Compound; Space group; Method; ΔE_f [eV per atom]; experiment
lanthanum diiodide; P3̄m1, no. 164; r²SCAN+rVV10; -1.58; -
Ca1 Sn1 Sr1; Pnma, no. 62; r²SCAN; -0.81; -
GeO; Pnma; r²SCAN+D4; -1.21; GeO (phase not stated): formation enthalpy -62.6 kcal/mol (298.15 K, brown form)
CsY2Ga6; P6/mmm; GGA-PBE; -0.45; -
Pt17Ag8Ge3; R32; r²SCAN+rVV10; -0.13; -
W7Mo2Ge; R-3m; r²SCAN; 0.04; -
F6 K1 Si1 Tl1; F4̄3m, no. 216; r²SCAN; -3.14; -
Cs3BrCl2; P4/mmm; r²SCAN+rVV10; -2.24; -